compound, space group, system, method, remark, result
FeRhCo2, I-4m2, -, PBEsol, -, density of states within about 0.2 eV of the Fermi level 1.548 states/eV per atom; mean Fermi velocity 2.284 10⁵ m/s; spin polarisation near the Fermi level -2.11 %; shear modulus (Hill average) 99.29 GPa; Young's modulus (Hill average) 251.0 GPa; elastic constant C11 251.8 GPa
ZrNi3Ge2 (10-10) surface, P63/mmc, 10.3 Å slab, HSE06, -, density of states within about 0.2 eV of the Fermi level 0.500 states/eV per atom
Zr4WZn3 (110) surface, P4/mmm, 4.7 Å slab, HSEsol, -, density of states within about 0.2 eV of the Fermi level 0.717 states/eV per atom
Hf2ZrC2N, P3m1, "(11-20) surface, 4.9 Å film", LDA, -, density of states within about 0.2 eV of the Fermi level 0.459 states/eV per atom
Ag2Sn (100) surface, I4/mmm, 5.5 Å slab, r2SCAN+SOC, -, density of states within about 0.2 eV of the Fermi level 0.277 states/eV per atom
RhCoP, P4/nmm, "(100) surface, 19.2 Å film", r2SCAN, -, density of states within about 0.2 eV of the Fermi level 0.810 states/eV per atom
CuInSn, P4/nmm, -, PBEsol, -, density of states within about 0.2 eV of the Fermi level 0.392 states/eV per atom
Ag2Al (010) surface, P21/m, 6.0 Å slab, TM, -, density of states within about 0.2 eV of the Fermi level 0.303 states/eV per atom
TiGa, I41/amd, "(001) surface, 14.4 Å film", LDA, -, density of states within about 0.2 eV of the Fermi level 0.675 states/eV per atom
Sr4Mg3Zn2, C2/m, "(110) surface, 17.0 Å film", HSE06, -, density of states within about 0.2 eV of the Fermi level 0.718 states/eV per atom
Mg2NiSi (11-20) surface, P63/mmc, 4.1 Å slab, PBEsol, -, density of states within about 0.2 eV of the Fermi level 0.516 states/eV per atom
orthorhombic nickel monosilicide (001) surface, Pnma, 5.5 Å slab, LDA, -, density of states within about 0.2 eV of the Fermi level 0.589 states/eV per atom
BiMnSe3, P21/m, -, r2SCAN, -, density of states within about 0.2 eV of the Fermi level 0.384 states/eV per atom; spin polarisation near the Fermi level 31.74 %; largest spin moment on one atom 3.609 μB
TaMoN2, P-6m2, -, optB88-vdW, -, density of states within about 0.2 eV of the Fermi level 0.378 states/eV per atom
NbNi2, P63/mmc, "(10-10) surface, 12.3 Å film", PBEsol, -, density of states within about 0.2 eV of the Fermi level 1.348 states/eV per atom
ordered InAs0.25Sb0.75 (010) surface, C2/m, 10.4 Å slab, PBEsol, -, density of states within about 0.2 eV of the Fermi level 0.471 states/eV per atom
LaY5As6, C2/m, "(010) surface, 12.3 Å film", optB88-vdW, -, density of states within about 0.2 eV of the Fermi level 0.242 states/eV per atom
NbCoP (010) surface, Pnma, 5.4 Å slab, HISS, -, density of states within about 0.2 eV of the Fermi level 0.416 states/eV per atom
MgZr2Au3 (110) surface, P4/mmm, 8.7 Å slab, PBEsol, -, density of states within about 0.2 eV of the Fermi level 0.935 states/eV per atom
RhGe, Pnma, "(001) surface, 6.5 Å film", r2SCAN, -, density of states within about 0.2 eV of the Fermi level 0.297 states/eV per atom
Sc3RhCo2, P4/mmm, "(101) surface, 11.8 Å film", r2SCAN, doubtful, density of states within about 0.2 eV of the Fermi level 0.429 states/eV per atom
In6GaBi2, -, "(001) film, about 8 Å thick (on the ordered crystal's own axes)", BLYP, -, density of states within about 0.2 eV of the Fermi level 0.473 states/eV per atom
Sc2C, P-3m1, "(11-20) surface, 9.9 Å film", HSE06, -, density of states within about 0.2 eV of the Fermi level 0.427 states/eV per atom
SrCa2Zn2Ga2 (11-20) surface, R-3m, 6.7 Å slab, PBEsol, -, density of states within about 0.2 eV of the Fermi level 0.874 states/eV per atom